Simulation summary

When Nb3TeI7 (space group P3m1) (-1.6% uniaxial strain along [11-20]) is calculated with r²SCAN+D3(BJ), the E(ε) − E(0) is 2.295 meV per atom and the axial stress under uniaxial loading (tensile positive) is -1.392 GPa.
We ran PBEsol+SOC on cubic Ba2UZnO6 (space group Fm-3m) (+4.5% biaxial strain in the (001) plane) and found that its E(ε) − E(0) is 24.43 meV per atom and its ⟨σ_∥⟩ (tension positive) is 5.402 GPa.
When BaSiO3 (space group P212121) (-3.6% biaxial strain in the (100) plane, other dimensions held) is calculated with CHGNet 0.3.0 (machine-learned potential), the E(ε) − E(0) is 17.91 meV per atom and the ⟨σ_∥⟩ (tension positive) is -5.108 GPa.
When CrB-type scandium monosilicide (+3% biaxial strain in the (100) plane) is calculated with PET-OMAD-S (machine-learned potential), the E(ε) − E(0) is 19.47 meV per atom and the ⟨σ_∥⟩ (tension positive) is 5.584 GPa.